Calculated properties

1. ZrSc₅N₆ (010) surface [C2/m], thickness t = 9.5 Å: DFT-HSE06 workfunction 2.17 eV
2. Al₆Zn₂Ni (10-10) surface [P-62m], thickness t = 11.9 Å: DFT-PBEsol workfunction 4.48 eV
3. AlGa₂Ni₄Y (11-20) surface [R-3m], thickness t = 6.0 Å: DFT-r2SCAN workfunction 4.48 eV
4. CoAuAgSn2 [P3m1], (11-20) surface, 4.3 Å film: DFT-PBEsol (remark: doubtful: the cells may differ in a second way, such as a distortion that only some of them made, so their differences needn't come from the stated change) workfunction 4.24 eV